{"compound": "amorphous In-Ga-Zn-O (In:Ga:Zn = 1:3:2)", "system": "In atom (with a share of the trapped electrons; neighbours O at 2.19, 2.23, 2.35, 2.45 and 2.55 Å; nearest metal Zn at 2.72 Å; 2.04 Å from the defect) at an O vacancy (charge 0; the missing O was bonded to 1 In, 1 Ga and 1 Zn; nearest metals Zn at 1.7 Å, In at 2.0 Å, Ga at 2.6 Å, Zn at 3.2 Å and Ga at 3.6 Å)", "method": "LAK on r2SCAN geometries", "remark": "such values missed their lab check, which had only other elements; a learned potential made the glass", "quadrupole coupling C_Q of ¹¹⁵In [MHz]": 356, "field-gradient asymmetry η": 0.31}
{"compound": "vapor-phase ligand metathesis of ScBr3 with BH3 giving ScHBr2 and BH2Br", "method": "PW6B95-D3(BJ)//ωB97X-D3(BJ)", "remark": "not checked against measurements", "reaction enthalpy at 298 K [kJ/mol]": 132.7}
{"compound": "fluorinated monoclinic HfO2(-111), with 18.3 F per nm²", "system": "surface F atom (bonded to 2 Hf; 0.3 Å below the adsorbate-free surface's top heavy atom; one of 3 alike) beside intact adsorbed SiMe3(NMe2), coverage 0.76 per nm²", "method": "r2SCAN on r2SCAN+rVV10 geometries", "remark": "the surface is metastable, as it has a lower form; a bond of the surface opens", "Bader charge of F (ground state) [e]": -0.74, "Bader charge of F (with the core hole, counting its charge) [e]": 0.00, "range of the initial-state F 1s shifts over the like atoms (highest less lowest) [eV]": 0.42}
{"compound": "a Si dangling bond (backed by three C) near the interface of SiO2 on the polar faces of 4H-SiC (model 3)", "system": "0.6 Å into the 4H-SiC from interface 1, the Si face, (0001), of 4H-SiC against SiO2, total charge 0, reaction: Si• + H2 → Si-H + H", "method": "LC-ωPBE", "remark": "one path at one site in one model; the released atom ends up bonded, not free; the reactants have a lower arrangement; the same calculation in HSE06 missed its lab check", "energy of the initial state relative to the neutral dangling bond alone and H2 in the gas [eV]": 0.26}
{"compound": "non-crystalline SiO2 with 4.1 surface OH groups per square nanometer", "system": "reaction O-H* + Hf(NMe2)4 → O-Hf(NMe2)3* + HNMe2 (Hf(NMe2)4 = tetrakis(dimethylamido)hafnium) at a full inhibitor layer of butyltrihydroxysilane (bound by Si(nBu)(OH)3 + H* → SiC4H11O2* + H2O; 2.8 per nm²), slab cell with a surface area of 1.45 nm²", "method": "rev-vdW-DF2//r2SCAN+rVV10", "remark": "not checked against measurements; an unconfirmed saddle; one patch of a glass that a learned potential made; the slab has a lower form", "transition-state energy (relative to the separated reactants) [eV]": -0.17, "activation barrier (from the adsorbed state) [eV]": 1.03}
{"compound": "a-InGaZnO4", "system": "O atom (bonded to 2 Ga and 2 Zn at 1.88 to 2.07 Å), defect-free, melt-quenched sample 4", "method": "r2SCAN with semicore states", "remark": "such values missed their lab check; a learned potential made the glass", "quadrupole coupling C_Q of ¹⁷O [MHz]": 4.09}
{"compound": "gaseous As(CF3)", "system": "name: (trifluoromethyl)arsenic", "method": "ωB97M-V without VV10//ωB97X-D3(BJ)", "dipole moment [D]": 1.93}
{"compound": "pristine ruthenium (0001) substrate", "system": "C atom (bonded to H and 2 C, and to Ru of the surface; C-C 1.44 Å, C-surface Ru 2.17 Å; one of 2 alike) of intact adsorbed PhSH, adsorbed at a surface density of 0.99 × 10¹⁴ per cm²", "method": "r2SCAN ΔSCF on r2SCAN+rVV10 geometries", "remark": "its lab check passed, but had no case like this; at best metastable, as a reacted form is lower", "core-level C 1s binding energy (from the Fermi level, calibrated to one measured line) [eV]": 284.29}